[DFT-r2SCAN] cubic Y2O3, substitutional Ge impurity at the Y site (Ge_{Y}), 6-fold O-coordinated Y site, mean distance 2.28 Å, total magnetic moment 1 μB for q = -2 and 0 μB for q = -3 (remark: this method missed its lab check): triple acceptor level (3−/2−) above Ev = 4.54 eV, triple acceptor level (3−/2−) below Ec = 0.13 eV
[DD-RSH-CAM] Al4Sb3As [P-43m], interstitial Co, an ordered alloy (remark: a lower state may be missing; spin-orbit coupling matters here, and is left out; a less sure level; may be too deep; less sure for a partly filled d or f shell; this method missed its lab check): donor level (0/+) above Ev = 1.39 eV, donor level (0/+) below Ec = 0.08 eV
[DD-RSH-CAM] Ge4Se3S [P-1], substitutional Sn impurity at the S site (Sn_{S}), ordered alloy (remark: a lower state may be missing; a charge may not be stable): acceptor level (−/0) above Ev = 0.80 eV, acceptor level (−/0) below Ec = 0.62 eV, double acceptor level (2−/−) above Ev = 0.86 eV, double acceptor level (2−/−) below Ec = 0.56 eV
[HISS] hexagonal La2O3 [P-3m1], substitutional Sb impurity at the La site (Sb_{La}), M_tot = 1 μ_B at q = -1, M_tot = 0 μ_B at q = -2, metastable state at q = -2 (remark: one charge is never the lowest (negative U); this method missed its lab check): double acceptor level (2−/−) above Ev = 4.33 eV, double acceptor level (2−/−) below Ec = 1.56 eV
[DD-PBE0 on r2SCAN geometries] interstitially incorporated Al in amorphous GeSe, ensemble mean over amorphous models, lowest-energy site in each (remark: not checked against measurements; a learned potential made the glass): transition level (+/3+) above Ev = 0.25 eV
[rev-vdW-DF2] P on O's site in free-standing monolayer BiOCl (remark: one charge is never the lowest in HSE06 (negative U); such values missed their lab check): donor level (0/+) above Ev = 2.43 eV, donor level (0/+) below Ec = 0.32 eV, (+1/0) transition level referenced to vacuum = -5.23 eV, acceptor level (−/0) above Ev = 1.15 eV, acceptor level (−/0) below Ec = 1.60 eV, (0/-1) transition level referenced to vacuum = -6.51 eV
[DFT-HSE06] rutile TiO2 [P4_2/mnm], substitutional Mn impurity at the Ti site (Mn_{Ti}), spin-polarized, total moment 3 μB at charge state 0 and 4 μB at charge state -1 (remark: depends on the cell's size): acceptor level (−/0) above Ev = 1.59 eV, acceptor level (−/0) below Ec = 1.83 eV
[DD-RSH-CAM] Si2CN4 [Aea2], substitutional Li impurity at the Si site (Li_{Si}): triple acceptor level (3−/2−) above Ev = 3.55 eV, triple acceptor level (3−/2−) below Ec = 3.90 eV